Calculations on the point defect Tc_Ti in rutile titanium dioxide (charge -2, spin 3/2, about Cs symmetry, nucleus: Ti with 6 O at 1.87 to 2.02 Å, 3.56 Å from the atom with the most spin) with PBEsol on HSE06 geometries (remark: not checked against measurements; this charge is never the stable one) yield a quadrupole coupling eQVzz/h of ⁴⁷Ti of 24.3 MHz.
With HSE06 on r2SCAN geometries, we obtain for a Ga atom (bonded to 5 O at 1.88 to 2.27 Å) in amorphous In-Ga oxide (In:Ga = 1:1) (defect-free, quenched sample 7) (remark: such values missed their lab check; a learned potential made the glass) a quadrupole coupling C_Q of ⁷¹Ga of -17.8 MHz.
With RPBE//r2SCAN+rVV10, we obtain for the clean Rh(111) surface after uptake of 12.1 N atoms/nm² (0.75 nm² supercell) (remark: a rebuilt layer, which a real surface needn't reach; r2SCAN+rVV10 missed its lab check on level shifts; r2SCAN+rVV10's magnetism here may be an artefact) a work function of 5.42 eV and a change in work function from the unmodified surface of 0.44 eV.
With TASK, we obtain for a Si-site vacancy close to the SiO₂/Si₀.₅Ge₀.₅(001) interface with relaxed Si₀.₅Ge₀.₅ (8.9 Å from interface 2 on the Si₀.₅Ge₀.₅ side, at a site with 2 Ge and 2 Si nearest neighbours) (remark: one site in one model; one charge is only metastable; a nearby site is lower; a lower state of another sort isn't counted; the same calculation in HSE06 missed its lab check) a transition level above valence band of Si0.5Ge0.5 (-2/-3) of 1.16 eV and a transition level above valence band of Si0.5Ge0.5 (-3/-4) of 1.33 eV.
Calculations on the C_Al–V_O pair in α-alumina [No. 167] (net magnetization 0 μB (q = +1), 1 μB (q = 0), metastable geometry for q = 0) with HISS (remark: one charge is never the lowest (negative U)) yield a mass-weighted displacement ΔQ between the charge states (+1/0) of 1.47 amu^½ Å and a largest displacement of an atom between the charge states (+1/0) of 0.16 Å.
Calculations on the point defect Au_Ga in beta-gallium oxide (charge -1, spin 1/2, on the Ga site with 6 O at a mean 2.00 Å, about C1 symmetry, nucleus: Ga with 6 O at 1.94 to 2.10 Å, 3.16 Å from the atom with the most spin) with hybrid DFT (HSE06) (remark: the isotropic part lacks core polarization) yield an isotropic ⁶⁹Ga hyperfine coupling a of -20.2 MHz and an axial ⁶⁹Ga hyperfine coupling b (A∥ = a + 2b) of -0.28 MHz.
Calculations on V_O in TiN(001)/a-SiO₂/TiN(001) with 1.7 additional O/nm² (amorphous SiO₂ region, 6.2 Å away from the last atomic plane of the electrode at interface 2, bonded to 2×Si, 8.6×10¹³ cm⁻²) with hybrid DFT (HSE06) (remark: one site in one model) yield a charge state at the electrode's Fermi level of 0.00 e, a number of Bader electrons that the electrode gains from the defect of -0.01 and a shortest distance across the vacancy, Si-Si of 2.46 Å.
With DFT (r2SCAN), we obtain for a Zn atom (bonded to 4 O at 1.87 to 2.14 Å) in amorphous gallium zinc oxide with an atomic Ga:Zn ratio of 1:2 (quenched sample no. 7, free of defects) (remark: such values missed their lab check; a learned potential made the glass; the sign means little, as η is near 1) a quadrupole coupling C_Q of ⁶⁷Zn of -23.9 MHz and a field-gradient asymmetry η of 0.99.
With HSE06//r2SCAN+rVV10, we obtain for the removal of one surface atom as SiI(g) on Si(110), H-capped at every top Si atom, with I in place of 7.2 H per nm² (1.25 nm² supercell) (remark: not checked against measurements; a rebuilt layer, which a real surface needn't reach; an upper bound) a removal energy (at the easiest site found, with any ligands taken from the surface) of 4.79 eV.
With r2SCAN+rVV10, we obtain for a neutral Y atom on Ga's site in clean GaN(000-1)-(2×2) surface with Ga adatoms (1.05 nm² supercell) (remark: this method missed its lab check) a segregation energy from the sixth atomic layer to an adatom's place (negative if favourable) of -2.75 eV, a segregation energy from the sixth atomic layer to the second atomic layer (negative if favourable) of -2.31 eV and a segregation energy from the sixth atomic layer to the fourth atomic layer (negative if favourable) of -0.10 eV.
Calculations on gaseous SiF(OMe)2 (name: fluorodimethoxosilicon) with binary-encounter-Bethe (BEB) theory on G0W0 levels//ωB97X-D3(BJ) (remark: not checked against measurements) yield an electron energy at the peak of the ionization cross section of 86 eV.
With LAK ΔSCF on r2SCAN geometries, we obtain for a Zn atom (neighbours O at 1.99, 2.01 and 2.06 Å; H at 1.56 Å; nearest metal Zn at 2.88 Å; 1.56 Å from the defect) at interstitial H (charge -1; as H on metal; nearest metals Zn at 1.6 Å, Zn at 2.4 Å, Zn at 2.4 Å, Zn at 2.7 Å and Zn at 3.2 Å) in amorphous indium zinc oxide with an atomic In:Zn ratio of 1:3 (remark: not checked against measurements; a learned potential made the glass; usually not the lowest form at this charge; includes a lasting rearrangement of the glass; without the cell's charged background, about 0.2 eV higher per unit of positive charge) a core-level Zn 2p binding-energy shift (relative to its element's mean in the defect-free film) of 0.26 eV.
With HSE06 on r2SCAN geometries, we obtain for an O atom (bonded to 3 Ga at 1.88 to 1.95 Å) in amorphous gallium zinc oxide with an atomic Ga:Zn ratio of 5:1 (quenched sample no. 3, free of defects) (remark: such values missed their lab check; a learned potential made the glass) a quadrupole coupling C_Q of ¹⁷O of 4.74 MHz.
With ωB97M-V/SMD//B3LYP-D4, we obtain for the aqueous cleavage of the Ge-Ge bond of GeH3-GeH3 (a cluster model of germanium) by OH⁻ with N(CH3)4⁺ (direct mechanism with no adduct intermediate, 3 additional explicit waters, preformed etchant complex at 1 mol/L) (remark: this method missed its lab check) a Gibbs energy of the reactant complex relative to the separated reactants (25 °C) of 22.3 kJ/mol, a Gibbs energy of the first transition state relative to the separated reactants (Ge-O forms, Ge-Ge breaks and H transfer, 25 °C) of 86.9 kJ/mol, a Gibbs energy of the intermediate relative to the separated reactants (with the bond broken and a new group on the center, 25 °C) of 69.1 kJ/mol and a Gibbs energy of the product complex relative to the separated reactants (25 °C) of 26.5 kJ/mol.
Calculations on the NiAl(110)-supported Pt_6 cluster (bare support) (putative global minimum, unreacted with the surface) with RPBE (remark: the same calculation in r2SCAN+rVV10 missed its lab check; a larger cell may hold a lower, longer shape; rests on an intact structure that is metastable against reacting with the surface) yield an energy to detach one atom as an isolated adatom of 0.21 eV.
Calculations on the gas-phase protolysis Cu(dmap)2 + CH3OH → Cu(CH3O)(dmap) + Hdmap (Hdmap: 1-dimethylamino-2-propanol, dmap: 1-dimethylamino-2-propoxide) with r2SCAN-D4//ωB97X-D3(BJ) (remark: the same calculation in ωB97M-V missed its lab check on transition metals' reaction enthalpies) yield a reaction enthalpy at 298 K of 88.2 kJ/mol.
Calculations on the F_O–Ge_Y pair in cubic yttrium oxide (minimum-energy configuration at every charge state) with DFT (r2SCAN) (remark: the supercell may bias an open shell's anisotropy; not checked against measurements) yield a lowest principal value of the elastic dipole (positive if it expands the crystal) (charge -1, Fermi level at the valence band top) of 2.6 eV, a middle principal value of the elastic dipole (positive if it expands the crystal) (charge -1, Fermi level at the valence band top) of 8.1 eV and a highest principal value of the elastic dipole (positive if it expands the crystal) (charge -1, Fermi level at the valence band top) of 9.6 eV.
Calculations on the In_Hf–Cuᵢ pair in monoclinic hafnium oxide [No. 14] (charge +1, spin 1/2, about C1 symmetry, nucleus: O with 1 Cu at 1.90 Å, 2 Hf at 2.09 to 2.17 Å and 1 In at 2.25 Å, 1.9 Å from the atom with the most spin) with hybrid DFT (HSE06) yield an isotropic ¹⁷O hyperfine coupling a of -34.1 MHz, an axial ¹⁷O hyperfine coupling b (A∥ = a + 2b) of -16.5 MHz, a quadrupole coupling eQVzz/h of ¹⁷O of -3.21 MHz, a field-gradient asymmetry η of 0.43, a net spin on the atom (in its Voronoi cell) of 0.090 electrons and a net s spin on the atom (in its PAW sphere) of 0.004 electrons.
Calculations on a Si atom (bonded to 4 O at 1.61 to 1.63 Å; 3.4 Å from the defect's centre; 1.7 Å into the amorphous SiO2 from the interface) at interstitial H (charge -1; 2.4 Å into the amorphous SiO2 from the interface) in a stack of SiO₂ layer on the (111) surface of silicon with hybrid DFT (HSE06) (remark: one small model of the interface; a bond of the stack has broken) yield an intrinsic-atomic-orbital (IAO) charge of Si (ground state) of 1.82 e.
With DFT (r2SCAN), we obtain for Ge substituting for Hf at the I2 intrinsic stacking fault on (0001) in hexagonal hafnium [No. 194] a distance from Ge to its nearest atom (on the site nearest the fault plane) of 3.08 Å, a distance from Ge to its nearest atom (far from the fault) of 3.066 Å and a relaxation volume (far from the fault) of -9.6 Å³.
With LAK on r2SCAN geometries, we obtain for BAs (F-43m) with Be on 3.12% of the B sites (1.1×10²¹ cm⁻³) (periodic array of neutral dopants, at the undoped r2SCAN lattice, no spin-orbit coupling) (remark: not checked against measurements) a shift of the valence band edge on doping (aligned at the host's cores) of 0.142 eV, a spectral weight kept by the valence band edge of 96 %, a share of the valence band edge on Be of 2.5 %, a shift of the conduction band edge on doping (aligned at the host's cores) of 0.082 eV, a spectral weight kept by the conduction band edge of 98 % and a share of the conduction band edge on Be of 0.8 %.
With HSE06 on r2SCAN geometries, we obtain for an In atom (bonded to 6 O at 2.12 to 2.50 Å) (the higher in coupling of 2 such) in a-InGaZnO (In:Ga:Zn = 10:1:1) (quenched sample no. 6, free of defects) (remark: such values missed their lab check, which had only other elements; a learned potential made the glass) a quadrupole coupling C_Q of ¹¹⁵In of 165 MHz.
Calculations on InAs [F-43m] (in shear on (110) along [1-10], other stresses relaxed) with DFT (r2SCAN) yield a strain normal to the plane (at 21% shear strain) of -2.6 %, a strain normal to the plane (at 24.5% shear strain) of -3.5 %, a strain normal to the plane (at 28% shear strain) of -4.4 %, a strain normal to the plane (at 31.5% shear strain) of -5.5 %, a strain normal to the plane (at 35% shear strain) of -6.7 % and a strain normal to the plane (at 38.5% shear strain) of -7.9 %.
Calculations on the second intermediate in the aqueous cleavage of the Ti-O bond of the TiO₂ model cluster Ti(OH)F₂-OTi(OH)₃ by HF in the presence of H₃O⁺ (3 further explicit waters, etchant at 1 mol/L, its parts already together, a path on which the metal first binds the new group; at this point: with the bond whole and a new group other than water on the metal) with ωB97M-V/SMD//B3LYP-D4 yield a Ti-O Wiberg bond order (bond to the leaving group) of 0.44, an intrinsic atomic orbital charge on the central Ti of 1.62 e and an intrinsic atomic orbital charge on the leaving O of -0.78 e.